Simulation summary

MVS predicts that intermetallic Ag9Li [P4/m] (in the unit cell of Ag9Cu) has a density of states within about 0.2 eV of the Fermi level of 0.265 states/eV per atom.
r²SCAN+D3(BJ) gives ordered AsSbSe1.5Te1.5 [P2/m] a formation energy of -0.10 eV/atom.
GFN1-xTB (tight binding) gives ordered NbW0.5Mo0.5Se4 [Pmm2] ([100] axis strained uniaxially by +0.75%) (remark: doubtful: it relaxed to a cell whose proportions differ from the given one's by over 8%) a density of states within about 0.4 eV of the Fermi level of 0.571 states/eV per atom, an energy relative to the unstrained cell of 0.401 meV/atom and a uniaxial stress, positive in tension of 0.784 GPa.
TM gives V4O9 (vanadium oxide) [Pnma] a spin polarisation near the Fermi level of 78.01 % and a largest spin moment on one atom of 1.133 μB.
r2SCAN predicts that ordered Mg0.2Zn0.8S0.6Se0.4 [Imm2] has a mean electron effective mass of 0.18 m_e.
r²SCAN-L predicts that intermetallic Ta2Au3 [I4/mmm] has a volume of 17.7 Å³/atom.
r2SCAN gives WGa12 [Im-3] (remark: doubtful) a bulk modulus of 88 GPa.
LAK predicts that intermetallic FeGaAl [P42/mmc] (remark: not the ground state) has a density of states within about 0.2 eV of the Fermi level of 0.363 states/eV per atom, a spin polarisation near the Fermi level of -9.03 % and a largest spin moment on one atom of 1.943 μB.
PBEsol gives Sc2PdPt [P4/mmm] a volume of 17.3 Å³/atom.
mBEEF predicts that ScNiBi2 [P4/nmm] (at 1.5 GPa) has a density of states within about 0.2 eV of the Fermi level of 0.568 states/eV per atom.
SevenNet-l3i5 (machine-learned potential) predicts that KGaSiS4 [I-4] (I-4 chemical order, 33% hetero-pairs) has a volume of 26.9 Å³/atom.
PBEsol predicts that ordered NbW0.5Mo0.5 [P4/mmm] has a bulk modulus of 243 GPa.
HSE06 predicts that intermetallic AgMnBi [P4/nmm] has a net magnetic moment of 0.00 μB/atom.
LDA gives intermetallic PtCu3Al4 [P4/mmm] (remark: doubtful: it includes the strain energy of another functional's geometry) a formation energy of -0.38 eV/atom.
MACE-MPA-0 (machine-learned potential) gives intermetallic Fe3Co3Ni [Fmm2] a lowest optical phonon at the zone centre (negative if imaginary) of 23.07 cm⁻¹.
PET-OMAD-S (machine-learned potential) gives NiSe2 (nickel selenide) [C2/m] (under biaxial strain of +1.2% in the (001) plane) an energy relative to the unstrained cell of 2.118 meV/atom and a mean in-plane stress, positive in tension of 1.641 GPa.